Computed values

Sb4 cluster on Ta(110), lowest form found, unreacted with the surface | DFT (PBEsol) (remark: the same calculation in r2SCAN+rVV10 missed its lab check; a much lower form may have been missed) | energy gain per atom on clustering of isolated adatoms (positive if clustering is favorable) 0.03 eV | reaction energy for cluster(N) → cluster(N−1) + isolated adatom, all adsorbed 0.01 eV | cohesive energy per atom of the adsorbed cluster, including its bonding to the surface, vs. free atoms (positive = bound) 4.84 eV | dissociation energy into adsorbed 2-atom and 2-atom clusters 0.03 eV
a 2-atom Co cluster on bare TiN(100), lowest form found, unreacted with the surface | RPBE (remark: the same calculation in r2SCAN+rVV10 missed its lab check) | energy gain per atom on clustering of isolated adatoms (positive if clustering is favorable) 0.64 eV | reaction energy for cluster(N) → cluster(N−1) + isolated adatom, all adsorbed 1.27 eV | energy per atom relative to the bulk metal 1.86 eV | cohesive energy per atom of the adsorbed cluster, including its bonding to the surface, vs. free atoms (positive = bound) 2.49 eV
a 2-atom Mn cluster on monolayer MoS2, lowest form found, unreacted with the surface | r²SCAN+rVV10 (remark: this method missed its lab check; rests on an intact structure that is metastable against reacting with the surface) | energy gain per atom on clustering of isolated adatoms (positive if clustering is favorable) 0.35 eV | reaction energy for cluster(N) → cluster(N−1) + isolated adatom, all adsorbed 0.70 eV | cohesive energy per atom of the adsorbed cluster, including its bonding to the surface, vs. free atoms (positive = bound) 1.40 eV
a 3-atom Ti cluster on Ru(0001), with a full layer of H in fcc hollows, lowest form found, including any reaction with the surface | RPBE (remark: the same calculation in r2SCAN+rVV10 missed its lab check; it reacts with the surface, and a lower structure may well be missing) | energy gain per atom on clustering of isolated adatoms (positive if clustering is favorable) 0.54 eV | energy per atom relative to the bulk metal -0.41 eV | cohesive energy per atom of the adsorbed cluster, including its bonding to the surface, vs. free atoms (positive = bound) 5.23 eV
2-atom Rh cluster on clean W2N(001) in the tetragonal β-Mo2N structure type, lowest form found, including any reaction with the surface | DFT (PBEsol) (remark: the same calculation in r2SCAN+rVV10 missed its lab check; it reacts with the surface, and a lower structure may well be missing; the surface is metastable, as it has a lower form) | energy gain per atom on clustering of isolated adatoms (positive if clustering is favorable) 0.07 eV | energy per atom relative to the bulk metal -0.18 eV | cohesive energy per atom of the adsorbed cluster, including its bonding to the surface, vs. free atoms (positive = bound) 6.86 eV
6-atom Pt nanocluster on the clean (10-10) face of wurtzite-type ZnO, lowest form found, unreacted with the surface | HSE06+D3(BJ)//r²SCAN+rVV10 (remark: the same calculation in r2SCAN+rVV10 missed its lab check; rests on an intact structure that is metastable against reacting with the surface; the program warned about an electronic state) | energy gain per atom on clustering of isolated adatoms (positive if clustering is favorable) 1.35 eV | cohesive energy per atom of the adsorbed cluster, including its bonding to the surface, vs. free atoms (positive = bound) 4.12 eV | dissociation energy into adsorbed 4-atom and 2-atom clusters 2.64 eV
3-atom tungsten cluster adsorbed on the hydrogen-passivated 4H-SiC(0001) surface (one H per outermost Si), lowest form found, including any reaction with the surface | rev-vdW-DF2 (remark: the same calculation in r2SCAN+rVV10 missed its lab check; it reacts with the surface, and a lower structure may well be missing) | energy gain per atom on clustering of isolated adatoms (positive if clustering is favorable) 2.14 eV | energy per atom relative to the bulk metal 3.26 eV | cohesive energy per atom of the adsorbed cluster, including its bonding to the surface, vs. free atoms (positive = bound) 5.47 eV
2-atom Cu cluster on the bare GaN(10-10) surface, lowest form found, unreacted with the surface | rev-vdW-DF2 (remark: the same calculation in r2SCAN+rVV10 missed its lab check; the flat form isn't level) | energy gain per atom on clustering of isolated adatoms (positive if clustering is favorable) 0.39 eV | reaction energy for cluster(N) → cluster(N−1) + isolated adatom, all adsorbed 0.79 eV | energy per atom relative to the bulk metal 1.01 eV | cohesive energy per atom of the adsorbed cluster, including its bonding to the surface, vs. free atoms (positive = bound) 2.59 eV
Cu_3/m-HfO2(-111) (clean surface), lowest form found, unreacted with the surface | r²SCAN+rVV10 (remark: this method missed its lab check) | energy gain per atom on clustering of isolated adatoms (positive if clustering is favorable) 0.83 eV | reaction energy for cluster(N) → cluster(N−1) + isolated adatom, all adsorbed 0.85 eV | energy per atom relative to the bulk metal 1.63 eV | cohesive energy per atom of the adsorbed cluster, including its bonding to the surface, vs. free atoms (positive = bound) 2.50 eV
a 5-atom Ni cluster on monolayer WSe2, lowest form found, unreacted with the surface | DFT (PBEsol) (remark: the same calculation in r2SCAN+rVV10 missed its lab check; rests on an intact structure that is metastable against reacting with the surface) | energy gain per atom on clustering of isolated adatoms (positive if clustering is favorable) 0.12 eV | reaction energy for cluster(N) → cluster(N−1) + isolated adatom, all adsorbed 0.16 eV | energy per atom relative to the bulk metal 1.95 eV | cohesive energy per atom of the adsorbed cluster, including its bonding to the surface, vs. free atoms (positive = bound) 3.51 eV | dissociation energy into adsorbed 3-atom and 2-atom clusters 0.39 eV
W6 cluster on Mo(110), lowest form found, unreacted with the surface | RPBE (remark: the same calculation in r2SCAN+rVV10 missed its lab check) | energy gain per atom on clustering of isolated adatoms (positive if clustering is favorable) 0.60 eV | reaction energy for cluster(N) → cluster(N−1) + isolated adatom, all adsorbed 1.19 eV | energy per atom relative to the bulk metal 0.96 eV | cohesive energy per atom of the adsorbed cluster, including its bonding to the surface, vs. free atoms (positive = bound) 6.69 eV | dissociation energy into adsorbed 4-atom and 2-atom clusters 1.18 eV | dissociation energy into adsorbed 3-atom and 3-atom clusters 1.64 eV
3-atom Ir cluster supported on α-cristobalite SiO2(101) with a single-silanol density of 4.9 nm⁻², lowest form found, unreacted with the surface | r²SCAN+rVV10 (remark: this method missed its lab check; may include a change of the surface itself; rests on an intact structure that is metastable against reacting with the surface) | energy gain per atom on clustering of isolated adatoms (positive if clustering is favorable) 2.17 eV | reaction energy for cluster(N) → cluster(N−1) + isolated adatom, all adsorbed 3.43 eV
supported Ru_6 cluster on bare WC(0001), W-terminated, lowest form found, unreacted with the surface | r²SCAN+rVV10 (remark: this method missed its lab check) | energy gain per atom on clustering of isolated adatoms (positive if clustering is favorable) 0.47 eV | reaction energy for cluster(N) → cluster(N−1) + isolated adatom, all adsorbed 1.09 eV | energy per atom relative to the bulk metal 0.23 eV | cohesive energy per atom of the adsorbed cluster, including its bonding to the surface, vs. free atoms (positive = bound) 6.44 eV | dissociation energy into adsorbed 3-atom and 3-atom clusters 1.44 eV
a 2-atom Cu cluster on bare α-Al2O3(0001), lowest form found, unreacted with the surface | r²SCAN+rVV10 (remark: this method missed its lab check; the flat form isn't level) | energy gain per atom on clustering of isolated adatoms (positive if clustering is favorable) 0.96 eV | reaction energy for cluster(N) → cluster(N−1) + isolated adatom, all adsorbed 1.93 eV | energy per atom relative to the bulk metal 1.77 eV | cohesive energy per atom of the adsorbed cluster, including its bonding to the surface, vs. free atoms (positive = bound) 2.37 eV
a 4-atom Ti cluster on bare MgO(100), lowest form found, unreacted with the surface | HSE06+D3(BJ)//r²SCAN+rVV10 (remark: the same calculation in r2SCAN+rVV10 missed its lab check) | energy gain per atom on clustering of isolated adatoms (positive if clustering is favorable) 0.97 eV | cohesive energy per atom of the adsorbed cluster, including its bonding to the surface, vs. free atoms (positive = bound) 2.74 eV | dissociation energy into adsorbed 2-atom and 2-atom clusters 2.68 eV
Rh_2 cluster on uncovered β-Si3N4(0001), lowest form found, unreacted with the surface | r²SCAN+rVV10 (remark: this method missed its lab check; the surface is metastable, as it has a lower form) | energy gain per atom on clustering of isolated adatoms (positive if clustering is favorable) 0.13 eV | reaction energy for cluster(N) → cluster(N−1) + isolated adatom, all adsorbed 0.26 eV | energy per atom relative to the bulk metal 0.61 eV | cohesive energy per atom of the adsorbed cluster, including its bonding to the surface, vs. free atoms (positive = bound) 5.17 eV
Co(0001)-supported Co4 cluster, lowest form found, unreacted with the surface | RPBE (remark: the same calculation in r2SCAN+rVV10 missed its lab check) | energy gain per atom on clustering of isolated adatoms (positive if clustering is favorable) 0.30 eV | reaction energy for cluster(N) → cluster(N−1) + isolated adatom, all adsorbed 0.50 eV | energy per atom relative to the bulk metal 0.69 eV | cohesive energy per atom of the adsorbed cluster, including its bonding to the surface, vs. free atoms (positive = bound) 3.66 eV | dissociation energy into adsorbed 2-atom and 2-atom clusters 0.89 eV
a 6-atom Ag cluster on Ti(0001), lowest form found, unreacted with the surface | DFT (PBEsol) (remark: the same calculation in r2SCAN+rVV10 missed its lab check; a larger cell may hold a lower, longer shape; the program warned about an electronic state; the slab's magnetism may be an artefact) | energy gain per atom on clustering of isolated adatoms (positive if clustering is favorable) 0.11 eV | reaction energy for cluster(N) → cluster(N−1) + isolated adatom, all adsorbed 0.20 eV | energy per atom relative to the bulk metal -0.31 eV | cohesive energy per atom of the adsorbed cluster, including its bonding to the surface, vs. free atoms (positive = bound) 3.40 eV | dissociation energy into adsorbed 4-atom and 2-atom clusters 0.25 eV | dissociation energy into adsorbed 3-atom and 3-atom clusters 0.21 eV
4-atom Ti cluster on bare distorted cubic TaN(100), lowest form found, unreacted with the surface | RPBE (remark: the same calculation in r2SCAN+rVV10 missed its lab check; rests on an intact structure that is metastable against reacting with the surface; a soft, vacancy-free slab, unlike the real crystal) | energy gain per atom on clustering of isolated adatoms (positive if clustering is favorable) 1.03 eV | reaction energy for cluster(N) → cluster(N−1) + isolated adatom, all adsorbed 2.00 eV | energy per atom relative to the bulk metal 0.60 eV | cohesive energy per atom of the adsorbed cluster, including its bonding to the surface, vs. free atoms (positive = bound) 4.22 eV | dissociation energy into adsorbed 2-atom and 2-atom clusters 1.90 eV
cluster of 2 Pt atoms on a single layer of 1T-HfS2, lowest form found, including any reaction with the surface | rev-vdW-DF2 (remark: the same calculation in r2SCAN+rVV10 missed its lab check; it reacts with the surface, and a lower structure may well be missing) | energy gain per atom on clustering of isolated adatoms (positive if clustering is favorable) 0.12 eV | energy per atom relative to the bulk metal 1.17 eV
6-atom Ru cluster on the bare TiC(100) surface, lowest form found, unreacted with the surface | RPBE (remark: the same calculation in r2SCAN+rVV10 missed its lab check) | energy gain per atom on clustering of isolated adatoms (positive if clustering is favorable) 1.13 eV | reaction energy for cluster(N) → cluster(N−1) + isolated adatom, all adsorbed 2.11 eV | energy per atom relative to the bulk metal 1.09 eV | cohesive energy per atom of the adsorbed cluster, including its bonding to the surface, vs. free atoms (positive = bound) 4.89 eV
cluster of 3 W atoms on Si(111) terminated by a single H on each top Si atom, lowest form found, including any reaction with the surface | r²SCAN+rVV10 (remark: this method missed its lab check; it reacts with the surface, and a lower structure may well be missing) | energy gain per atom on clustering of isolated adatoms (positive if clustering is favorable) 0.77 eV | energy per atom relative to the bulk metal 2.88 eV | cohesive energy per atom of the adsorbed cluster, including its bonding to the surface, vs. free atoms (positive = bound) 5.47 eV
Pd2 cluster on W(110), lowest form found, unreacted with the surface | r²SCAN+rVV10 (remark: this method missed its lab check) | energy gain per atom on clustering of isolated adatoms (positive if clustering is favorable) 0.05 eV | reaction energy for cluster(N) → cluster(N−1) + isolated adatom, all adsorbed 0.09 eV | cohesive energy per atom of the adsorbed cluster, including its bonding to the surface, vs. free atoms (positive = bound) 5.08 eV
6-atom Ag cluster on the bare GaAs(110) surface, lowest form found, unreacted with the surface | HSE06+D3(BJ)//r²SCAN+rVV10 (remark: the same calculation in r2SCAN+rVV10 missed its lab check; a larger cell may hold a lower, longer shape; the flat form isn't level) | energy gain per atom on clustering of isolated adatoms (positive if clustering is favorable) 0.60 eV | cohesive energy per atom of the adsorbed cluster, including its bonding to the surface, vs. free atoms (positive = bound) 2.35 eV | dissociation energy into adsorbed 4-atom and 2-atom clusters 0.41 eV
a 6-atom W cluster on monolayer MoSe2, lowest form found, unreacted with the surface | rev-vdW-DF2 (remark: the same calculation in r2SCAN+rVV10 missed its lab check; rests on an intact structure that is metastable against reacting with the surface) | energy gain per atom on clustering of isolated adatoms (positive if clustering is favorable) 3.84 eV | reaction energy for cluster(N) → cluster(N−1) + isolated adatom, all adsorbed 5.33 eV | dissociation energy into adsorbed 4-atom and 2-atom clusters 6.17 eV | dissociation energy into adsorbed 3-atom and 3-atom clusters 7.06 eV
Co5 cluster on Ir(111), lowest form found, unreacted with the surface | RPBE (remark: the same calculation in r2SCAN+rVV10 missed its lab check) | energy gain per atom on clustering of isolated adatoms (positive if clustering is favorable) 0.38 eV | reaction energy for cluster(N) → cluster(N−1) + isolated adatom, all adsorbed 0.70 eV | energy per atom relative to the bulk metal 0.54 eV | cohesive energy per atom of the adsorbed cluster, including its bonding to the surface, vs. free atoms (positive = bound) 3.81 eV | dissociation energy into adsorbed 3-atom and 2-atom clusters 0.76 eV
3-atom Ru cluster on bare Si0.5Ge0.5(100), with buckled dimers (p(2×2)), lowest form found, including any reaction with the surface | DFT (PBEsol) (remark: the same calculation in r2SCAN+rVV10 missed its lab check; may include a change of the surface itself; an atom lies within the surface; it reacts with the surface, and a lower structure may well be missing) | energy gain per atom on clustering of isolated adatoms (positive if clustering is favorable) 1.40 eV | energy per atom relative to the bulk metal 0.39 eV | cohesive energy per atom of the adsorbed cluster, including its bonding to the surface, vs. free atoms (positive = bound) 7.37 eV
cluster of 4 Al atoms on a single layer of 1T-PtSe2, lowest form found, unreacted with the surface | rev-vdW-DF2 (remark: the same calculation in r2SCAN+rVV10 missed its lab check; rests on an intact structure that is metastable against reacting with the surface) | energy gain per atom on clustering of isolated adatoms (positive if clustering is favorable) 0.30 eV | reaction energy for cluster(N) → cluster(N−1) + isolated adatom, all adsorbed 0.66 eV | energy per atom relative to the bulk metal 1.01 eV | cohesive energy per atom of the adsorbed cluster, including its bonding to the surface, vs. free atoms (positive = bound) 2.34 eV | dissociation energy into adsorbed 2-atom and 2-atom clusters 1.06 eV
2-atom Sn cluster on the bare AlN(10-10) surface, lowest form found, unreacted with the surface | r²SCAN+rVV10 (remark: this method missed its lab check) | energy gain per atom on clustering of isolated adatoms (positive if clustering is favorable) 0.31 eV | reaction energy for cluster(N) → cluster(N−1) + isolated adatom, all adsorbed 0.61 eV | cohesive energy per atom of the adsorbed cluster, including its bonding to the surface, vs. free atoms (positive = bound) 3.15 eV
5-atom Ir cluster on a single sheet of h-BN, lowest form found, unreacted with the surface | r²SCAN+rVV10 (remark: this method missed its lab check) | energy gain per atom on clustering of isolated adatoms (positive if clustering is favorable) 2.93 eV | reaction energy for cluster(N) → cluster(N−1) + isolated adatom, all adsorbed 3.63 eV | energy per atom relative to the bulk metal 3.59 eV | cohesive energy per atom of the adsorbed cluster, including its bonding to the surface, vs. free atoms (positive = bound) 3.99 eV | dissociation energy into adsorbed 3-atom and 2-atom clusters 4.55 eV
2-atom W cluster on bare bixbyite In2O3(111), lowest form found, including any reaction with the surface | DFT (PBEsol) (remark: the same calculation in r2SCAN+rVV10 missed its lab check; it reacts with the surface, and a lower structure may well be missing) | energy gain per atom on clustering of isolated adatoms (positive if clustering is favorable) -0.49 eV | energy per atom relative to the bulk metal 1.11 eV | cohesive energy per atom of the adsorbed cluster, including its bonding to the surface, vs. free atoms (positive = bound) 8.03 eV
Ag6 cluster on Al(111), lowest form found, unreacted with the surface | DFT (PBEsol) (remark: the same calculation in r2SCAN+rVV10 missed its lab check; a larger cell may hold a lower, longer shape) | energy gain per atom on clustering of isolated adatoms (positive if clustering is favorable) 0.37 eV | reaction energy for cluster(N) → cluster(N−1) + isolated adatom, all adsorbed 0.55 eV | energy per atom relative to the bulk metal 0.21 eV | cohesive energy per atom of the adsorbed cluster, including its bonding to the surface, vs. free atoms (positive = bound) 2.87 eV | dissociation energy into adsorbed 4-atom and 2-atom clusters 0.76 eV | dissociation energy into adsorbed 3-atom and 3-atom clusters 0.68 eV